Computed values

We ran PBE+D3(BJ) on a neutral S self-interstitial (S_i) in SnSSe (#186) (biaxially strained by +1.6% in the (0001) plane (ordered-cell indices), supercell of 24 atoms) and found that its largest displacement of a host atom is 0.531 Å.
We ran DFT-LDA on a neutral Al interstitial in wurtzite AlAs (P63mc) (48-atom cell) and found that its largest displacement of a host atom is 0.108 Å.
We ran DFT-LDA on a neutral Nb self-interstitial (Nb_i) in ScPb2NbO6 (#38) (simulation box of 30 atoms) and found that its largest displacement of a host atom is 0.643 Å.
When a neutral Hf self-interstitial (Hf_i) in Hf3ZrO8 (#121) (simulation box of 24 atoms) is calculated with GGA-PBEsol, the largest displacement of a host atom is 2.422 Å.
When a neutral F self-interstitial (F_i) in lithium hexafluoroarsenate (LiAsF6) (#148) (simulation box of 32 atoms) is calculated with GGA-PBEsol, the largest displacement of a host atom is 0.441 Å.
When a neutral Zr vacancy (V_Zr) (15-fold site) in Zr6P2O (#12) (simulation box of 27 atoms) is calculated with GGA-PBEsol, the largest displacement of a host atom is 0.102 Å.
We ran GGA-PBEsol on a neutral O self-interstitial (O_i) in InGaAl2O6 (#8) (simulation box of 30 atoms) and found that its largest displacement of a host atom is 0.804 Å.
When a neutral O vacancy (V_O) (site 2 of 2) in SnSiO4 (#20) (simulation box of 24 atoms) is calculated with r²SCAN, the largest displacement of a host atom is 0.503 Å.
When a neutral interstitial O atom (O_i) in titanium nitride (TiN) (simulation box of 32 atoms) is calculated with GGA-PBEsol, the largest displacement of a host atom is 0.287 Å.
We ran rev-vdW-DF2 on a neutral interstitial O atom (O_i) in Sc2Ge2Te5 (#164) (simulation box of 36 atoms) and found that its largest displacement of a host atom is 1.265 Å.
We ran r²SCAN on a neutral Ti vacancy (V_Ti) in TiTaSi4 (#22) (simulation box of 48 atoms) and found that its largest displacement of a host atom is 0.149 Å.
When a neutral interstitial H atom (H_i) in PbSiGe2 (#160) (simulation box of 28 atoms) is calculated with GGA-PBE, the largest displacement of a host atom is 0.476 Å.
We ran GGA-PBEsol on a neutral Al self-interstitial (Al_i) in gamma-lithium aluminum oxide (simulation box of 32 atoms) and found that its largest displacement of a host atom is 2.525 Å.
When a neutral interstitial H atom (H_i) in ferroelectric lithium tantalate (simulation box of 40 atoms) is calculated with GGA-PBEsol, the largest displacement of a host atom is 1.079 Å.
We ran GGA-PBE on a neutral interstitial H atom (H_i) in Ge4SnSiN8 (#160) (simulation box of 28 atoms) and found that its largest displacement of a host atom is 0.378 Å.
We ran r²SCAN on a neutral S self-interstitial (S_i) in Hg2STe (#186) (simulation box of 32 atoms) and found that its largest displacement of a host atom is 0.533 Å.
We ran GGA-PBE on a neutral interstitial H atom (H_i) in HfSnGe2O8 (#82) (simulation box of 24 atoms) and found that its largest displacement of a host atom is 0.251 Å.
We ran GGA-PBEsol on a neutral Si self-interstitial (Si_i) in LaPt2Si2 (#139) (simulation box of 25 atoms) and found that its largest displacement of a host atom is 0.476 Å.
When a neutral Se interstitial in BaSe3 (P-421m) (32-atom cell) is calculated with r²SCAN, the largest displacement of a host atom is 0.625 Å.
When a neutral interstitial Cu atom (Cu_i) in gallium(II) sulfide (GaS) (#166) (simulation box of 28 atoms) is calculated with PBE+D3(BJ), the largest displacement of a host atom is 0.317 Å.
When a neutral interstitial H atom (H_i) in hafnium digermanide (HfGe2) (#63) (simulation box of 30 atoms) is calculated with GGA-PBEsol, the largest displacement of a host atom is 0.169 Å.
We ran GGA-PBE on a neutral O vacancy (V_O) (next to 1 Ga) in ZnTlGaO4 (#160) (simulation box of 28 atoms) and found that its largest displacement of a host atom is 0.469 Å.
We ran GGA-PBEsol on a neutral Sn interstitial in SrSn2As2 (R-3m) (under +1.6% of biaxial strain in the (0001) plane, 35-atom cell) and found that its largest displacement of a host atom is 1.725 Å.
When a neutral O vacancy (V_O) (site 4 of 6) in HfZr3O8 (#25) (simulation box of 24 atoms) is calculated with GGA-PBE, the largest displacement of a host atom is 0.130 Å.